DFT results

hexagonal InMo₃Te₃ (P6₃/m) | r2SCAN+rVV10 | net spin moment 0.0 μB per atom
rhombohedral Ba₂CrTcO₆ (R3̄m) | r2SCAN+U | net spin moment 0.1 μB per atom